Within HSE06, the point defect C$_{\mathrm{i}}$ in alpha-Al$_2$O$_3$ (in the q = +4 charge state) is found to have a distance between C and its 3 nearest O neighbours of 1.29 angstrom and a stretching force constant between carbon and each of its 3 nearest oxygen atoms of 36.6 eV/Å². The point defect C$_{\mathrm{Mg}}$ in MgO (defect charge +2, C relaxes away from the ideal site) was studied in r2SCAN, where its C–O distance for the 3 nearest O atoms among the neighbors of C and of its initial site equals 1.30 angstrom, its C–O stretching force constant for the 3 nearest O atoms among the neighbors of C and of its initial site equals 32.5 eV/Å², its d(C–O) for the 4th–6th nearest O atoms among those neighbouring C or its original site equals 2.88 angstrom and its radial force constant for the 4th to 6th shortest C–O contacts (counting O atoms neighbouring C or its unrelaxed site) equals -1.3 eV/Å².